Calculated properties

tetragonal Bi2ZrZn4As2 (P4/mmm) was studied in rev-vdW-DF2, where its calculated band gap equals 0.00 eV.
Within r²SCAN, monoclinic InBAsSb (Pm) is found to have a mass density of 5.785 g cm⁻³, an average nearest-neighbor distance of 2.340 Å, a length of lattice vector a of 7.174 Å, a b of 3.925 Å, a lattice constant c of 7.175 Å and a lattice parameter β (conventional cell) of 113.7 deg.